Calculated properties

## free-standing (001) slab of polar orthorhombic (Pca21) Hf₀.₅Zr₀.₅O₂ with 2 cation layers, polar c axis, alternating Hf/Zr planes, 1 × (F⁻ added to the positive face, O → F on the negative face) per 26 Å² surface cell
LDA on r2SCAN+rVV10 geometries results
remark: not checked against measurements; it may have no barrier to the lower form; rough, as the bare film leaves this phase; only metastable
energy change from the bare film (per pair of charges put on the faces, taking up HF and giving off H2O, negative if favorable): -1.830 eV

## cubic-derived (Fm-3m) ZrO₂ (111) film with 5 layers of metal ions and vacuum on both sides, 2 H₂O(ads) per side per cell, cell area 45 Å²
one-shot HSE06 on r2SCAN+rVV10 orbitals and geometries results
remark: the same calculation in r2SCAN+rVV10 missed its lab check; the film left that phase as it relaxed, and what it became depends on the search; the bare film was held to its symmetry
energy change from the bare film (per H2O taken up, negative if favorable): -1.342 eV

## a free-standing (110) film of 6 cation layers cut from tetragonal (P42/nmc) HfO2, indexed on a 3.6 × 3.6 × 5.2 Å cell, with 2 H2O taken up on each face per 26 Å² cell
r2SCAN+rVV10 results
remark: this method missed its lab check; it may have no barrier to the lower form; the bare film was held to its symmetry; only metastable
energy change from the bare film (per H2O taken up, negative if favorable): -2.055 eV